HSE06 hybrid DFT run on Ca3(AsO4)2 in C2/m finished: calculated smallest direct gap = 5.61 eV, calculated Eg (with SOC) = 5.48 eV
HSE06 hybrid DFT run on K2AgZnCl5 in Cmc21 finished: calculated smallest direct gap = 3.99 eV, calculated Eg (with SOC) = 3.97 eV
HSE06 hybrid DFT run on CuBSeS in I212121 finished: calculated smallest direct gap = 2.58 eV, calculated Eg (with SOC) = 2.55 eV
HSE06 hybrid DFT run on Rb3CuPd2F9 in C2/m finished: calculated smallest direct gap = 3.13 eV